According to HSE06 hybrid DFT, chalcopyrite AgGaTe2 (-2.25% uniaxial strain along [110], other dimensions held) (remark: without LO-TO splitting) has an ω_max(Γ) of 210 1/cm.